{"formula": "Tl2CdCl4", "sg": "I4/mmm", "xc": "WC", "average electron effective mass [m₀]": 0.39}
{"formula": "ordered Nb0.5Ta0.5Mo", "sg": "Cmmm", "xc": "LDA", "remark": "doubtful", "Fermi velocity averaged over the Fermi surface [10⁵ m/s]": 6.296}